According to ωB97M-V/C-PCM//B3LYP-D4, the aqueous cleavage of the Si-N bond of SiF3-N(SiH3)2 (a cluster model of silicon nitride) by water (no further explicit waters, etchant at 1 mol/L, associative path) (remark: this method missed its lab check; ωB97M-V's Si-N barriers are far below those from measured etch rates) has an overall free-energy barrier ΔG‡ (25 °C, largest climb from the reactants or any earlier minimum) of 115.1 kJ mol⁻¹ and a base-10 logarithm of the per-bond Eyring rate (s⁻¹) in neat water at 25 °C of -7.4.
According to r2SCAN meta-GGA, an O atom (bonded to 1 In and 2 Ga; 2.86 Å from the defect) at an O vacancy holding one H (charge +1; as H on metal; the missing O was bonded to 1 In and 2 Ga; nearest metals Ga at 1.9 Å, Ga at 2.1 Å, In at 2.2 Å, Ga at 3.6 Å and Ga at 3.6 Å) in amorphous indium-gallium oxide (1:5 In:Ga) (remark: not checked against measurements; a learned potential made the glass; without the cell's charged background, about 0.2 eV higher per unit of positive charge; with the core hole its sign may differ) has an O 1s XPS binding energy shift (initial-state approximation) referenced to the mean of all O sites in the defect-free film of -0.33 eV and a defect-induced initial-state shift in the O 1s binding energy of the same atom of 0.12 eV.
At the r²SCAN on r²SCAN+rVV10 geometries level, a surface Si atom (bonded to 2 Si and 4 Ti, and to Ti of the adsorbate; 0.1 Å below the adsorbate-free surface's top heavy atom) beside reacted TiCp(NMe2)3 (split into C6H18N3Ti (on Si and Ti) and C5H5 (on Ti)) on bare (001) surface of C54-TiSi2 (θ = 0.64 nm⁻²) (remark: the thin slab distorts; the surface is metastable, as it has a lower form; other products may be lower) shows a ground-state Bader charge of Si of -0.75 e and a Bader charge on core-ionised Si, counting the hole's positive charge of -1.25 e.
At the r²SCAN+rVV10 level, the band of the bend of CH bonded to two C and Pt (mixed with the bend of CH bonded to two C and Ir; the 4th highest in wavenumber of 4 such; one mode per cell) at the reacting site after the step Pt(MeCp)Me3 → Pt(MeCp)Me2* + Me* on uncovered (111) face of iridium (slab model with a cell area of 1.0 nm²) (remark: not checked against measurements; other bonds also changed, which the equation doesn't show; the product may have lower forms) shows an infrared intensity per cell for polarization perpendicular to the surface of 2.0 km/mol.